Computed values

* Rb2CuCl4 (rubidium tetrachlorocuprate) [Cmce, no. 64]: r²SCAN net magnetic moment 0.14 μB/atom
* SF4 (sulfur tetrafluoride) [I-43m, no. 217]: r²SCAN+D4 net magnetic moment 0.00 μB/atom
* Rb2MgBe2S4 [C222]: GGA-PBE formation energy -1.19 eV/atom
* Si (silicon) [I-42d, no. 122], non-spin-polarized: GGA-PBE density 2.58 g/cm³, cohesive energy 4.35 eV/atom; vs measured: Si (Fd-3m): cohesive energy = 4.63 eV per atom (experimental); Si (cubic, Fd-3m): density = 2.33 g/cm³ (298 K)
* Ge3As2 [C2/m, no. 12], temperature: 300: Boltzmann equation in PET-MAD (on a structure that the potential relaxed and DFT didn't) free path beyond which half of the heat is carried at 300 K by the Boltzmann equation in a learned potential 88.3 nm
* LaGdO2Br2 [P4mm, no. 99]: r²SCAN+rVV10 volume 20.6 Å³/atom
* Rb2ZnF4 [Pnma]: r²SCAN+rVV10 volume 18.2 Å³/atom
* BaTiWO6 [P6322, no. 182]: r²SCAN formation energy -2.99 eV/atom